[HSE06-D3(BJ)//r2SCAN+rVV10 with a ωB97M-V cluster correction] H-terminated Si(100)-(2×1) (one H per dimer atom), etch step (*Si)2(*SiH)SiI + HI(g) → (*Si)(*SiH)SiI2 + *SiH (HI breaking the Si-Si back bond), 1.18 nm² supercell (remark: not checked against measurements): adsorption energy E_ads before reaction (negative = exothermic) = -0.19 eV, ΔE_rxn from isolated reactants to product = 1.05 eV
[rev-vdW-DF2//r2SCAN+rVV10] Ge(111) with a single hydrogen atom chemisorbed on each first-layer germanium atom, etch step (*Ge)SiH2(OH) + HCl(g) → *GeH + SiH2Cl(OH)(g) (HCl breaking the last Si-Ge back bond), 1.25 nm² supercell (remark: not checked against measurements): adsorption energy E_ads before reaction (negative = exothermic) = -0.30 eV, reaction energy ΔEr (free reactants → free products) = -0.56 eV, E(adsorbed products) − E(separated reactants) = -0.78 eV, E_des of the gaseous product = 0.22 eV
[r2SCAN+rVV10] adsorbate-free amorphous HfO₂, ligand transfer O* + CF4 → O-CF3* + F*, which hands F to a top Hf atom (originally bonded to 5 O), surface unit cell of 1.19 nm² (remark: not checked against measurements; one patch of a glass that a learned potential made): E_ads before reaction (negative = bound) = -0.50 eV, reaction energy referenced to the separated reactants = -2.18 eV, energy change of reaction from isolated reactants to product, best site found = -2.98 eV
[r2SCAN+rVV10] NH₂- and H-covered GaN(101̄0), each outermost Ga bearing one NH₂ and each outermost N one H, reaction N-H* + Ga(NMe2)3 → N-Ga(NMe2)2* + HNMe2 (first ligand exchange), surface cell area 0.99 nm² (remark: not checked against measurements): E_ads before reaction (negative = bound) = -1.37 eV, net reaction energy including product desorption, from separated reactants to separated products = 0.52 eV, overall reaction energy at the best site found, separated reactants to separated products = -1.23 eV, reaction energy to the adsorbed product state, referenced to the separated reactants, before desorption = -0.84 eV, ΔE_des of the gaseous product = 1.36 eV
[r2SCAN+rVV10] (101) face of α-cristobalite (SiO₂) bearing 4.9 single silanols (≡Si–OH) per square nanometre, reaction Si-O-H* + AlMe3 → Si-O-AlMe2* + CH4 (next cycle's ligand exchange; following O-H* + SiCl4 → O-SiCl3* + HCl and then O-SiCl3* + H2O → O-SiCl2(OH)* + HCl and then O-SiCl2(OH)* + H2O → O-SiCl(OH)2* + HCl and then O-SiCl(OH)2* + H2O → O-Si(OH)3* + HCl; the grafted Si is bonded to one O of the surface), 1.63 nm² surface cell (remark: not checked against measurements): adsorption energy E_ads of the reactant (negative = exothermic) = -1.24 eV, reaction energy after byproduct desorption, relative to the separated reactants = -2.15 eV, reaction energy ΔE at the best site sampled, with reactants and products at infinite separation = -2.69 eV, ΔE_rxn from separated reactants to products still adsorbed on the surface = -2.28 eV, energy required to desorb the gaseous product = 0.14 eV
[HSE06-D3(BJ)//r2SCAN+rVV10 with a ωB97M-V cluster correction] 4H-polytype SiC(0001) carrying one H on every surface Si atom, reaction Si-H* + AlMe3 → Si-AlMe2* + CH4 (ligand exchange on a hydrogen-ended surface), 0.98 nm² surface cell (remark: not checked against measurements; on the hexagonally stacked one of this polytype's two terraces): adsorption energy E_ads of the reactant (negative = exothermic) = -0.50 eV, reaction energy after byproduct desorption, relative to the separated reactants = -0.30 eV, ΔE_rxn from separated reactants to products still adsorbed on the surface = -0.47 eV, energy required to desorb the gaseous product = 0.16 eV
[HSE06-D3(BJ)//r2SCAN+rVV10] amorphous Si₃N₄ surface with 4.3 F/nm² and 4.3 NH/nm², etch step (*N)2SiF2 + H(g) → (*N)SiF2• + *NH (H• breaking the Si-N back bond, from the N side; once the site has reacted with 1 HF), initial bond lengths of one Si at the site: Si–F 1.58, 1.58 Å and Si–N 1.72, 1.74 Å, 1.74 Å bond cleaved, 1.16 nm² cell (remark: not checked against measurements; one patch of a glass that a learned potential made; one site of one small amorphous model; the surface is metastable, as it has a lower form): adsorption energy E_ads before reaction (negative = exothermic) = -0.07 eV, net energy change from non-interacting reactants to product at the preferred site among those tested = -0.43 eV
[RPBE//r2SCAN+rVV10] amorphous Al₂O₃ (bare surface), etch step CCl4(g) → CCl3 (near the surface, with no covalent bond to it) + Cl (on 1 Al), with the surface's Al-O formed, where the CCl3 is held as a cation (CCl4 breaking its C-Cl bond), 1.11 nm² supercell (remark: not checked against measurements; one patch of a glass that a learned potential made): adsorption energy E_ads before reaction (negative = exothermic) = 0.27 eV, ΔE_rxn from isolated reactants to product = 0.73 eV
[HSE06-D3(BJ)//r2SCAN+rVV10 with a ωB97M-V cluster correction] (100) surface of Si₀.₅Ge₀.₅ in the 2×1 reconstruction with one H at each end of every dimer, etch step (*Ge)2(*SiH)Ge• + C2F6(g) → (*Ge)2(*SiH)GeF + CF3(CF2)(g) (the dangling bond taking F from C2F6), 1.22 nm² supercell (remark: not checked against measurements; one random arrangement of the alloy): adsorption energy E_ads before reaction (negative = exothermic) = -0.20 eV, reaction energy ΔEr (free reactants → free products) = 0.60 eV, E(adsorbed products) − E(separated reactants) = 0.35 eV, E_des of the gaseous product = 0.26 eV
[rev-vdW-DF2//r2SCAN+rVV10] O-terminated TiN(111) (O in all next-layer N positions) with H on one O in three, reaction O-H* + Si2Cl6 → O-Si(SiCl3)Cl2* + HCl (first ligand exchange; SiCl3 = trichlorosilyl), surface cell area 0.93 nm² (remark: not checked against measurements): E_ads before reaction (negative = bound) = -0.61 eV, net reaction energy including product desorption, from separated reactants to separated products = -0.29 eV, overall reaction energy at the best site found, separated reactants to separated products = -0.43 eV, reaction energy to the adsorbed product state, referenced to the separated reactants, before desorption = -0.74 eV, ΔE_des of the gaseous product = 0.45 eV
[rev-vdW-DF2//r2SCAN+rVV10] pristine InAs(110), etch step *In + *AsH2 + HBr(g) → *In-Br + AsH3(g) (HBr turning AsH2 into AsH3; once the site has reacted with 2 HBr), 1.57 nm² supercell (remark: not checked against measurements): adsorption energy E_ads before reaction (negative = exothermic) = -0.54 eV, reaction energy ΔEr (free reactants → free products) = -0.74 eV, energy of the separated products relative to the separated reactants for the best site found = -0.98 eV, E(adsorbed products) − E(separated reactants) = -0.52 eV